{"formula": "reactant complex (RC) for the ligand-exchange reaction Sc(C₂H₅)Br₂ + Zn(C₂H₅)₂ → Sc(C₂H₅)₂Br + Zn(C₂H₅)Br in the gas phase", "case": "in the singlet electronic state", "xc": "ωB97X-D3(BJ)", "Zn-Br bond distance (bond that forms during the reaction) [Å]": 2.76, "bond order (Mayer) of the Zn–Br bond formed on going from reactants to products": 0.22}